| Formula | Symmetry | Case | Functional | Result |
|---|---|---|---|---|
| Fe5GeB2 | I4/mcm | - | r2SCAN+DMFT at 600 K with a fixed double counting | resistivity's change with a tenth of the assumed scattering rate 5 %; paramagnet's electronic thermal conductivity at 600 K by DMFT 11.3 W/(m K) |
| Mo7Tc | P4/mmm | - | PBEsol with the coupling to phonons | Sommerfeld coefficient γ 29.24 mJ/(mol K²) |
| tetragonal O2PbZr2 | I4/mmm | - | r2SCAN meta-GGA | formation energy -2.29 eV/atom |
| orthorhombic Ge3Rh5 | Pbam | - | r2SCAN meta-GGA | bulk modulus 183 GPa |
| Na3VO4 | Pmn21 | - | r2SCAN meta-GGA | bulk modulus 50 GPa |
| tetragonal Au4V | I4/m | - | r2SCAN meta-GGA | bulk modulus 147 GPa |
| monoclinic KORb6 | C2/c | - | r2SCAN meta-GGA | resistivity at 300 K 14.9 μΩ cm |
| monoclinic Fe8Si | C2/m | (4 0 1) slab | r2SCAN meta-GGA | surface energy 2.49 J/m2 |